rock salt Ga0.75Sc0.25N with Gd on 4.17% of the cation sites, stress-free, one quasi-random Ga34Sc12Gd2N48 cell
functional: r2SCAN+rVV10
mean Bader charge of Ga: 1.70 e
mean Bader charge of Sc: 1.92 e
mean Bader charge of Gd: 1.92 e
mean Bader charge of N: -1.76 e

Mn interstitial within a freestanding 2H-WS2 monolayer
functional: dielectric-dependent range-separated hybrid r2SCAN
remark: the same atoms are lower as another defect; a charge is only barely stable; such values missed their lab check
transition level above valence band (-1/-2): 2.88 eV
transition level below conduction band (-1/-2): 0.05 eV
transition level relative to the vacuum level (-1/-2): -3.56 eV

amorphous gallium zinc oxide with an atomic Ga:Zn ratio of 5:1, Ga atom (neighbours O at 1.88, 1.91, 2.04 and 2.07 Å; H at 1.59 Å; nearest metal Ga at 2.90 Å; 1.58 Å from the defect) at an O vacancy holding one H (charge -1; as H on metal; the missing O was bonded to 3 Ga; nearest metals Ga at 1.5 Å, Ga at 1.7 Å, Ga at 1.9 Å, Ga at 3.3 Å and Ga at 3.5 Å)
functional: LAK ΔSCF on r2SCAN geometries
remark: not checked against measurements; a learned potential made the glass; metals trap two of the electrons, and in HSE06 such forms are almost never as stable as charge +1; without the cell's charged background, about 0.2 eV higher per unit of positive charge
core-level Ga 2p binding-energy shift (relative to its element's mean in the defect-free film): -0.31 eV

the product complex of the gas-phase ligand exchange MoCl5 + AlH3 → MoHCl4 + AlH2Cl, doublet
functional: ωB97X-V
Mo-Cl distance (bond that the reaction breaks): 4.31 Å
Mo-Cl Mayer bond order (bond that the reaction breaks): 0.00
Al-H distance (bond that the reaction breaks): 2.66 Å
Al-H Mayer bond order (bond that the reaction breaks): 0.02
Mo-H distance (bond that the reaction forms): 1.65 Å
Mo-H Mayer bond order (bond that the reaction forms): 0.90

Pt2Si in I4/mmm, interstitial C
functional: r2SCAN + defect scattering theory
remark: not checked against measurements; a host atom left its site as it relaxed; spin-orbit coupling would change it; another form has nearly the same energy
residual resistivity in the dilute limit (averaged over directions): 9.50 μΩ cm per at.%
residual resistivity in the dilute limit (along a): 11.3 μΩ cm per at.%
residual resistivity in the dilute limit (along c): 5.85 μΩ cm per at.%

NH2CH2CH2 + NH2 dissociation channel of the isolated H2NCH2CH2NH2 molecule, parent molecule: ethylenediamine
functional: B2GP-PLYP-D3(BJ)//ωB97X-D3(BJ)
remark: not checked against measurements
bond dissociation energy at 0 K: 3.55 eV

reaction Cu(dmap)* → Cu(CH3N(CH3)CH2C(CH3)O)* + H* on Al-terminated θ-CuAl2(001), dmap: 1-dimethylamino-2-propoxide
functional: harmonic transition-state theory on RPBE//rev-vdW-DF2
remark: the barrier may be too low, as DFT didn't follow the whole path
log10 of the forward rate constant in s⁻¹ (200 °C): -0.6
log10 of the forward rate constant in s⁻¹ (300 °C): 1.9
log10 of the forward rate constant in s⁻¹ (400 °C): 3.7
log10 of the backward rate constant in s⁻¹ (300 °C, per site at unit coverages): 6.0

solid Ga(CH6N2)(Me)3 (CH6N2 has SMILES CNN), molecular crystal in the P21/c structure, primitive cell of 4 formula units
functional: r2SCAN+rVV10//rev-vdW-DF2
remark: the same calculation in rev-vdW-DF2 missed its lab check on differences between like compounds
static sublimation energy (no vibrations): 94.9 kJ/mol
sublimation enthalpy at 298 K: 89.9 kJ/mol

appearance of Cl⁺ from gaseous SnCl2(OH)2 under electron impact (co-products: SnCl(OH)2 + 2 e⁻)
functional: PBE0-D3(BJ)//ωB97X-D3(BJ)
remark: not checked against measurements
thermochemical threshold energy at 0 K: 16.56 eV

w-Al0.67Sc0.33N with Zn at 6.25% of the metal sites and charge-balancing vacancies at 2.08% of the N sites, single-domain, fully relaxed Al29Sc16Zn3N47 supercell, one special quasi-random structure
functional: r2SCAN+rVV10
remark: not checked against measurements
piezoelectric constant e33: 2.52 C/m²
piezoelectric constant e31: -0.68 C/m²
piezoelectric constant e15: -0.26 C/m²
piezoelectric constant e31,f of a clamped film: -2.28 C/m²

gas-phase ion-pair formation e⁻ + InCl2(dmae) → InCl(dmae)⁺ + Cl⁻ + e⁻, dmae: 2-dimethylaminoethoxo
functional: PBE0-D3(BJ)//ωB97X-D3(BJ)
remark: not checked against measurements
thermochemical threshold energy at 0 K: 6.97 eV

CH3CH(CH3)NCCH2 adsorbed on the Ni/Si termination of NiSi(111)
functional: rev-vdW-DF2
shortest bond from adsorbate C to surface Si: 1.90 Å
shortest bond from adsorbate N to surface Si: 1.82 Å
longest C-C bond length within the adsorbate: 1.53 Å
longest C-N bond length within the adsorbate: 1.49 Å